[HSE06+D3] RbAgCdTe2 (I-4m2): computed bandgap = 1.83 eV
[HSE06] CsSbO3 (Fd-3m, #227): computed bandgap = 1.81 eV
[HSE06] KMgAl2P3 (P6_3mc, #186): computed bandgap = 2.35 eV
[r²SCAN] rock-salt LaP (Fm-3m): computed bandgap = 0.10 eV
[HSE06] KSbTe2 (R-3m): computed bandgap = 1.21 eV
[HSE06] Ba3Tm2Lu2O9 (R3, #146) (remark: 4f levels left out): computed bandgap = 5.08 eV
[r2SCAN+U] MnPdO4 (P2/c, #13): computed bandgap = 0.57 eV
[HSE06] zinc titanium nitride (I-42d, #122): computed bandgap = 2.79 eV
[HSE06] CuGe2SbTe4 (R3m, #160): computed bandgap = 0.55 eV
[r²SCAN] Zr4BeSiB6 (P-6m2, #187): computed bandgap = 0.00 eV
[r²SCAN] aluminum monosulfide (C2/m, #12): computed bandgap = 1.83 eV
[DD-r2SCANH with spin-orbit coupling] BeSiSe3 (Cc): computed bandgap = 2.39 eV
[HSE06] Rb4Al2O5 (P21/c): computed bandgap = 4.09 eV
[HSE06] chalcopyrite zinc germanium nitride: computed bandgap = 3.00 eV [experiment: ZnGeN2 (Pna21): band gap = 3.2 eV]
[HSE06] PdAsSe (Pbcn, #60): computed bandgap = 1.15 eV
[r²SCAN] Hf2Ta2C2AsP (P-6m2, #187): computed bandgap = 0.00 eV